DFT results

amorphous InGaZnO4 (a-InGaZnO4), O atom (bonded to 2 Ga and 2 Zn at 1.87 to 2.24 Å), non-defective cell, melt-quench realization 6
functional: r²SCAN with semicore states
remark: such values missed their lab check; a learned potential made the glass
quadrupole coupling C_Q of ¹⁷O: -2.94 MHz